crystal; case; method; remark; total ionization cross section at an incident electron energy of 70 eV [Å²]; total ionization cross section at an incident electron energy of 100 eV [Å²]; total ionization cross section at an incident electron energy of 200 eV [Å²]; total ionization cross section at an incident electron energy of 500 eV [Å²]; total ionization cross section at an incident electron energy of 1000 eV [Å²]
gaseous SiH2(OiPr); name: dihydrido(isopropoxo)silicon; binary-encounter-Bethe (BEB) theory on G0W0 levels//ωB97X-D3(BJ); not checked against measurements; 14.4; 14.0; 11.0; 6.41; 3.87